DFT results

formula & space group & functional & result \\
\hline
O4 Ru1 Sb1 & I4$_{1}$md & r2SCAN & electron density of states mass 0.66 m_e; effective density of conduction states at 300 K 1.4e+19 per cm³; distance to the next conduction band of its spin 0.35 eV; hole mass 2.8 m_e; hole density of states mass 6.5 m_e; effective density of valence states at 300 K 4.2e+20 per cm³ \\
Sr2Zn4SnGe3 & P-4m2 & r2SCAN & states at the Fermi level 0.16 per eV per atom \\
Ca1 Ga1 In3 Ir1 & Pmma & r2SCAN & quadrupole coupling size (Ga) 28.6 MHz; highest NQR line (Ga) 14.9 MHz \\
SrSm2Al2O7 & I4/mmm & r2SCAN & field gradient Vzz (Sr) 4.31 ×10²¹ V/m²; field gradient's asymmetry (Sr) 0.00; quadrupole coupling size (Sr) 31.8 MHz; highest NQR line (Sr) 5.30 MHz; field gradient Vzz (Al) 1.61 ×10²¹ V/m²; field gradient's asymmetry (Al) 0.00 \\